DFT results

## Ti₂NiAg₂S₆ (P-31m)
r2SCAN results
magnetic moment: 0.0 μB per atom

## K3EuGe2O7 (P63/mmc)
r2SCAN results
magnetic moment: 0.5 μB per atom

## RhLa₂Si₂ (C2/m)
r2SCAN results
magnetic moment: 0.0 μB per atom

## TiMn₂O₆ (P-31m)
r2SCAN+U results
magnetic moment: 0.0 μB per atom

## Co₄Fe₃ (I4/mmm)
r2SCAN results
magnetic moment: 2.3 μB per atom

## Cr₂GeO₄F₂ (Pnma)
r2SCAN+U results
magnetic moment: 0.0 μB per atom

## Ag3GeO4 (P-43n)
r2SCAN results
magnetic moment: 0.1 μB per atom

## CoCr₈ (I4/mmm)
r2SCAN results
magnetic moment: 0.0 μB per atom

## In₄RuSc₅ (P4/mmm)
r2SCAN results
magnetic moment: 0.0 μB per atom

## Co₂NaF₅ (Cmcm)
r2SCAN+U results
magnetic moment: 0.0 μB per atom

## FeMnCuTe₄ (P4₁22)
r2SCAN results
magnetic moment: 0.9 μB per atom

## RuC4O4F6 (P-1)
r2SCAN+rVV10 results
magnetic moment: 0.1 μB per atom

## Li3CoGa3O8 (R-3m)
r2SCAN+U results
magnetic moment: 0.0 μB per atom

## AlCrO4 (Cmmm)
r2SCAN+U results
magnetic moment: 0.2 μB per atom

## V₂CuF₁₂ (P-1)
r2SCAN+U+rVV10 results
magnetic moment: 0.1 μB per atom

## Ru₄Bi₃SrO₁₄ (C2)
r2SCAN results
magnetic moment: 0.0 μB per atom

## CoNb₃N (Cmcm)
r2SCAN results
magnetic moment: 0.0 μB per atom

## GaRh₄La₂As₃ (P-4m2)
r2SCAN results
magnetic moment: 0.0 μB per atom

## PtBa₈P₂ (C2/m)
r2SCAN results
magnetic moment: 0.2 μB per atom

## Pt₂BaO₆ (P-31m)
r2SCAN results
magnetic moment: 0.0 μB per atom

## Ga₁₂PdU₄ (Im-3m)
r2SCAN results
magnetic moment: 0.0 μB per atom

## V4InGeN2 (P-6m2)
r2SCAN results
magnetic moment: 0.1 μB per atom

## AlFe₂Zr₂ (Cmmm)
r2SCAN results
magnetic moment: 0.6 μB per atom

## BaRhTaO6 (P312)
r2SCAN results
magnetic moment: 0.0 μB per atom

## In₃Pt₂Ti₂Sc (Amm2)
r2SCAN results
magnetic moment: 0.0 μB per atom

## MnMg₃₀BaO₃₂ (P4/mmm)
r2SCAN+U results
magnetic moment: 0.1 μB per atom

## Sc₃NpB₄O₁₂ (C2)
r2SCAN results
magnetic moment: 0.2 μB per atom

## Ti (Fm-3m)
r2SCAN results
magnetic moment: 0.0 μB per atom

## ZnFe₅Sc₂B₂ (P4/mbm)
r2SCAN results
magnetic moment: 0.8 μB per atom

## Ti₅Sb₃ (P6₃/mcm)
r2SCAN results
magnetic moment: 0.2 μB per atom

## YbNi2F8 (C2)
r2SCAN+U results
magnetic moment: 0.0 μB per atom

## CaYNi (C2/m)
r2SCAN results
magnetic moment: 0.1 μB per atom